monoclinic NiCr2Se4(40-1) surface (space group C2/m), half a plane of Ni termination above Se, from the bulk band edges; r²SCAN; ionization potential 5.13 eV
antifluorite Mg2Sn (space group Fm-3m), Sn vacancy; r2SCAN with HSE06 band edges (remark: further charges may be stable); transition level ε(2+/+) measured from the VBM 0.17 eV; transition level ε(2+/+) measured down from the CBM 0.03 eV; transition level ε(+/0) measured from the VBM 0.19 eV; transition level ε(+/0) measured down from the CBM 0.01 eV